First-principles data

HgCd2S2Se (P3m1, trigonal), (11-20) face, slab thickness = 4.2 Å by PBEsol => specific surface energy 0.28 J/m2
Ti2N2O (Cc, monoclinic), (010) face, slab thickness = 7.7 Å by LDA (remark: doubtful: it includes the strain energy of another functional's geometry) => specific surface energy 1.52 J/m2
CaMgSi (Pnma, orthorhombic), (010) face, slab thickness = 11.0 Å by PBEsol => specific surface energy 1.10 J/m2
perovskite BaZrS3 (Pnma), (001) surface, 10.5 Å film by PBEsol (remark: doubtful: it includes the strain energy of another functional's geometry) => specific surface energy 0.61 J/m2
NbN (I41md, tetragonal), (110) face, slab thickness = 6.2 Å by PBEsol (remark: doubtful: it includes the strain energy of another functional's geometry) => specific surface energy 3.08 J/m2
TaNbP2 (Pmm2, orthorhombic), (010) face, slab thickness = 5.0 Å by SevenNet-0 (machine-learned potential) => specific surface energy 2.10 J/m2
chalcopyrite-type LiPN2, (110) face, slab thickness = 8.1 Å by PET-OMat-S+D3(BJ) (machine-learned potential) => specific surface energy 2.39 J/m2
HfMo (Cmmm), (010) surface, 12.3 Å film by PBE => specific surface energy 1.58 J/m2